When N on C's site next to interstitial N in 4H-SiC (P63mc) (on the quasi-cubic site of C, net spin 1 μB at charge +1 and 0 μB at charge 0, in a metastable form at charge 0) is calculated with HISS (remark: it has rearranged away from the named sites; the carrier changes its orbital on the way; such barriers missed their lab check, and real ones can be far lower), the Marcus capture barrier (hole capture at charge 0) is 0.08 eV.